Simulation summary

NaGaSnP2 in P63mc, (21-30) surface by DFT (r2SCAN) => surface energy 0.82 J m-2